Simulation summary

r2SCAN predicts that Nb5Si3 (I4/mcm) (-1.5% uniaxial strain along [100]) has a density of electronic states g(E) within roughly 0.4 eV on either side of the Fermi level of 0.393 states/eV per atom, an energy relative to the unstrained structure of 4.009 meV atom⁻¹ and a uniaxial tensile stress (negative in compression) of -5.402 GPa. r2SCAN predicts that TiCo6Ge6 (P6/mmm) (-1% uniaxial strain along [11-20]) has a density of electronic states g(E) within roughly 0.4 eV on either side of the Fermi level of 0.639 states/eV per atom, an energy relative to the unstrained structure of 1.230 meV atom⁻¹ and a uniaxial tensile stress (negative in compression) of -2.825 GPa.